First-principles data

titanium disilicide (TiSi2) [P3212], substitutional magnesium impurity at the titanium site, sublattice concentration 1/9 by r2SCAN => a-axis lattice constant 4.734 Å, cell parameter along the c axis 6.591 Å, doped-site bond distance d_avg, averaged over the 10 nearest neighbours 2.772 Å, ΔV/V (per-atom volumes) 1.568 %
C15 TaV2 [Fd-3m], substitutional niobium impurity at the vanadium site, sublattice concentration 1/16 by r2SCAN => a-axis lattice constant 7.134 Å, doped-site bond distance d_avg, averaged over the 6 nearest neighbours 2.575 Å, ΔV/V (per-atom volumes) 1.370 %
Nb3 S8 W1 [Cm] by rev-vdW-DF2 => a-axis lattice constant 5.698 Å, lattice parameter b 3.288 Å, cell parameter along the c axis 24.34 Å, density 5.253 g/cm3, mean nearest-neighbour (NN) spacing 2.461 Å, mean interatomic distance between tungsten and its 6 nearest neighbouring atoms 2.442 Å
Ba1 Bi1 Cu1 Te3 [P21/m] by HSE06 => a-axis lattice constant 9.560 Å, lattice parameter b 4.468 Å, cell parameter along the c axis 9.788 Å, density 6.476 g/cm3, mean nearest-neighbour (NN) spacing 2.959 Å, lattice angle β of the conventional cell 103.5 °
Pd7AlGe2 [I4/mmm] by r2SCAN => a-axis lattice constant 3.999 Å, cell parameter along the c axis 19.51 Å
W2Mo2SSe7 [P3m1], Fe substituting for W (site 2 of 2), 1 in 6 by r²SCAN+rVV10 => a-axis lattice constant 3.294 Å, cell parameter along the c axis 26.01 Å, doped-site bond distance d_avg, averaged over the 6 nearest neighbours 2.514 Å, ΔV/V (per-atom volumes) -0.086 %
BaPtGaSn2 [I4mm], K substituting for Ba, 1 in 5 by PBEsol => a-axis lattice constant 4.748 Å, cell parameter along the c axis 10.89 Å, doped-site bond distance d_avg, averaged over the 17 nearest neighbours 3.607 Å, ΔV/V (per-atom volumes) -0.069 %
In1 Ir2 Zr1 [I4/mmm] by r2SCAN => a-axis lattice constant 4.329 Å, cell parameter along the c axis 7.293 Å
Ca1 S2 Y1 [R-3m], substitutional lead impurity at the calcium site, sublattice concentration 1/7 by r2SCAN => a-axis lattice constant 3.950 Å, cell parameter along the c axis 19.71 Å, doped-site bond distance d_avg, averaged over the 6 nearest neighbours 2.905 Å, ΔV/V (per-atom volumes) 1.530 %
Sc5Si3 [P63/mcm], In substituting for Si, 1 in 12 by r2SCAN => a-axis lattice constant 7.932 Å, cell parameter along the c axis 5.866 Å, doped-site bond distance d_avg, averaged over the 11 nearest neighbours 3.035 Å, ΔV/V (per-atom volumes) 1.755 %
ZrTaNb4N6 [P3m1] by r2SCAN => a-axis lattice constant 2.995 Å, cell parameter along the c axis 16.75 Å
Ca1 Cd2 Cs2 Te4 [C2/m] by HSE06 => a-axis lattice constant 17.59 Å, lattice parameter b 4.662 Å, cell parameter along the c axis 9.018 Å
Ti2MnFe [P4/mmm] by PBEsol => a-axis lattice constant 2.928 Å, cell parameter along the c axis 5.868 Å, density 6.819 g/cm3, mean nearest-neighbour (NN) spacing 2.537 Å, shortest interatomic distance d_min 2.537 Å
Bi4V2O11 [P-1], W substituting for V, 1 in 4 by r2SCAN => a-axis lattice constant 5.674 Å, lattice parameter b 5.640 Å, cell parameter along the c axis 8.317 Å, doped-site bond distance d_avg, averaged over the 4 nearest neighbours 1.793 Å, ΔV/V (per-atom volumes) 1.305 %
Cl6 Re1 Tl2 [Fm-3m], substitutional bromine impurity at the chlorine site, sublattice concentration 1/24 by r2SCAN (remark: not the ground state) => a-axis lattice constant 9.922 Å, ⟨d_NN⟩ at the dopant site 2.511 Å, ΔV/V (per-atom volumes) 0.731 %
chalcopyrite cadmium tin arsenide by r2SCAN => a-axis lattice constant 6.154 Å, cell parameter along the c axis 12.01 Å; vs observed: a = 6.094, c = 11.918 Å (chalcopyrite, x-ray diffraction)